anatase TiO2, Ge incorporated on the Ti sublattice (Ge(Ti)), N↑ − N↓ equivalent to 1 μB at q = +1 and 0 μB at q = 0
functional: HISS
generalised configuration coordinate offset ΔQ between the +1 and 0 charge states: 2.53 amu^½ Å
max. atomic displacement, +1/0: 0.21 angstrom

adsorbed AlBr2I on the Al-terminated ZrAl3(110) slab in the D0₂₃ structure
functional: r2SCAN+rVV10//rev-vdW-DF2
remark: the same calculation in rev-vdW-DF2 missed its lab check
energy of adsorption (negative = exothermic): -2.57 eV
energy of formation from Al(s), HBr(g), HI(g) and H2(g): -5.60 eV

In2O3 (Ia-3) with W on 6.25% of the In sites (1.9×10²¹ cm⁻³), periodic array of neutral dopants, site beside 6 O, at the undoped r2SCAN lattice, site symmetry 2, no spin-orbit coupling
functional: HSE06 on r2SCAN geometries
remark: not checked against measurements; another form is close in energy, and other methods may prefer it; unreliable, as the coarse k-mesh may polarize the carriers falsely
valence band edge spin splitting (minority minus majority): 0.013 eV
CBM exchange splitting ΔE_ex (minority − majority): -0.095 eV

amorphous InGaZnO_x (In/Ga/Zn molar ratio 1/1/2), O atom (neighbours Zn at 1.89 Å (which has 4 O), Zn at 1.96 Å (4 O), In at 2.14 Å (5 O); 2.31 Å from the defect) at an O vacancy (charge +2; the missing O was bonded to 2 In and 2 Zn; nearest metals Zn at 2.3 Å, In at 2.3 Å, In at 2.3 Å, Zn at 2.8 Å and Zn at 3.2 Å)
functional: LAK ΔSCF on r2SCAN geometries
remark: not checked against measurements; a learned potential made the glass; without the cell's charged background, about 0.2 eV higher per unit of positive charge
O 1s core-level binding energy shift relative to the O average in the defect-free film: -0.16 eV

reaction SiHCl3* → SiHCl2* + Cl* on Si-terminated PtSi(011) (axes b < a < c) precovered with 3.8 CH2CHCH2 per nm², supercell area of 1.58 nm²
functional: harmonic transition-state theory on r2SCAN+rVV10//rev-vdW-DF2
remark: the same calculation in rev-vdW-DF2 missed its lab check on clean surfaces' barriers; the barrier may be too high, as the path starts above the reactants' lowest state; the layer rearranges into a higher form than its reference, and a lower one may exist; DFT didn't follow the whole path
log₁₀ of the forward rate constant k_f (s⁻¹) at 200 °C: -6.9
log₁₀ of the forward rate constant k_f (s⁻¹) at 300 °C: -3.7
log₁₀ of the forward rate constant k_f (s⁻¹) at 400 °C: -1.4
log10 of the reverse rate constant in s⁻¹ at 300 °C, per site at unit coverages: -10.4
log10 γ (reaction probability per gas-phase collision with the surface, no blocking by the layer, 300 °C): -16.0

AP-stacked bilayer PtS2 along the sliding path from AbC AcB to AbC BaC, vertical pressure P_z = 8 GPa, site labels in bottom-up order, uppercase anions
functional: rev-vdW-DF2
remark: not checked against measurements
τ_max for interlayer sliding: 1832 MPa

Nb4N3 (#139), Ag diffusing by the vacancy mechanism, Nb-site substitutional–vacancy pair, vacancy also on the Nb site
functional: r²SCAN
remark: not checked against measurements
solute–vacancy binding enthalpy at 0 K (positive when the pair is bound): 0.47 eV

the reaction Ni(tmeda)(C2H5)Cl* → Ni(tmeda)(C2H4)Cl* + H* on Al-terminated NiAl(100), tmeda: tetramethylethylenediamine
functional: harmonic transition-state theory on r2SCAN+rVV10//rev-vdW-DF2
remark: the same calculation in rev-vdW-DF2 missed its lab check on barriers; a bond is so stretched that an adsorbate may be little more than its pieces; a pose with a barely broken bond is lower; the path may rise further; only an estimate, as no saddle converged
log₁₀ of the forward rate constant k_f (s⁻¹) at 200 °C: 11.5
log₁₀ of the forward rate constant k_f (s⁻¹) at 300 °C: 11.8
log₁₀ of the forward rate constant k_f (s⁻¹) at 400 °C: 12.1

GaN, Be–B defect pair (Be(Ga)–B(Ga)), charge 0, Cs symmetry, local vibrational mode: the 4th highest of 11
functional: r²SCAN
remark: may lie within the host's longitudinal optical band
mode kinetic energy fraction on the defect B: 0.38
normalized kinetic energy distribution (KED) weight in the mode for a neighboring N atom 1.67 Å away from the defect's B: 0.12
normalized kinetic energy distribution (KED) weight in the mode for a neighboring N atom 1.60 Å away from the defect's B: 0.09
normalized kinetic energy distribution (KED) weight in the mode for a neighboring N atom 1.65 Å away from the defect's B: 0.05
mode kinetic energy fraction on the defect Be: 0.05
normalized kinetic energy distribution (KED) weight in the mode for a neighboring N atom 1.66 Å away from the defect's B: 0.04

bulk AlN (P63mc) in which phosphorus occupies 2.78% of the nitrogen positions (impurity density 1.3×10²¹ cm⁻³), periodic dopants in the neutral charge state, lattice vectors of the r2SCAN-relaxed undoped host, spin-orbit effects omitted
functional: LAK on r2SCAN geometries
remark: not checked against measurements
root-mean-square matrix element for electron scattering by dopants, multiplied by the cell volume, at wavevector transfer 0.63 Å⁻¹ and 0.80 eV from the band edge: 70 eV Å³

ZnO, Ag incorporated on the Zn sublattice (Ag(Zn)), lowest-energy configuration for each charge state
functional: HSEsol
remark: not checked against measurements
lowest diagonal component of the elastic dipole tensor in its principal axes, for charge state +1 and a Fermi level at the valence band edge (positive if it swells the crystal): 4.7 eV
elastic dipole tensor, middle principal component, q = +1, E_F at VBM, positive if the defect expands the lattice: 6.4 eV
maximum eigenvalue of the elastic dipole tensor P_ij for q = +1 and E_F = E_VBM (positive = expansive): 11.2 eV

aqueous-phase scission of the silicon–oxygen bond in Si(OH)F2-OSiH3 (a molecular model for SiO2) by the OH⁻ ion, plus 6 explicit H2O, etchant conc. 1 M, proceeding associatively
functional: B3LYP-D4/C-PCM
remark: this method missed its lab check
Gibbs energy change at 25 °C on going from the structure at the foot of the ωB97M-V barrier to the one at its top: 53.7 kJ/mol

Si, Se–Al defect pair (Se(Si)–Al(Si)), charge 0, spin 1/2, about C3v symmetry, nucleus: Si with 4 Si at 2.36 Å, 3.86 Å from the atom with the most spin, mean of 3 alike
functional: PBEsol on HSE06 geometries
remark: probably depends on the cell's size
site spin magnetisation (Voronoi-cell integration): 0.009 electrons

bare amorphous Al2O3, ligand transfer O* + CF4 → O-CF3* + F*, which hands F to a top Al atom (originally bonded to 3 O), 1.11 nm² cell
functional: transition-state theory on ωB97M-V//r2SCAN+rVV10
remark: not checked against measurements; one patch of a glass that a learned potential made
common logarithm of the reaction frequency per free site in s⁻¹ at 150 °C, gas supplied at 1 Torr: -16.4
common logarithm of the reaction frequency per free site in s⁻¹ at 250 °C, gas supplied at 1 Torr: -12.8
common logarithm of the reaction frequency per free site in s⁻¹ at 350 °C, gas supplied at 1 Torr: -10.4
log10(k/s⁻¹) from the adsorbed state at 150 °C: -9.0
log10(k/s⁻¹) from the adsorbed state at 250 °C: -4.9
log10(k/s⁻¹) from the adsorbed state at 350 °C: -2.2

GaP (#216), P-site Si at a perfect 60° dislocation with P core, Burgers vector 1/2⟨110⟩, line along ⟨110⟩, glide plane (111), core structure: glide set, with a 5/7 ring and a single period, one defect per 15.4 Å of line
functional: HSE06 on r2SCAN geometries
remark: not checked against measurements; includes the potential of a charged line, which depends on the cell
+1/-1 charge-state transition energy at the dislocation core, referenced to the bulk valence band edge: 1.48 eV

amorphous InGaZnO_x (In/Ga/Zn molar ratio 5/1/3), O atom (bonded to 1 In and 3 Zn; 3.32 Å from the defect) at an O vacancy holding one H (charge +1; as H on metal; the missing O was bonded to 2 In and 2 Zn; nearest metals Zn at 1.8 Å, In at 2.2 Å, In at 2.2 Å, Zn at 2.9 Å and Zn at 3.5 Å)
functional: LAK on r2SCAN geometries
remark: such values missed their lab check; a learned potential made the glass
¹⁷O quadrupole coupling C_Q (eQV_zz/h): -0.65 MHz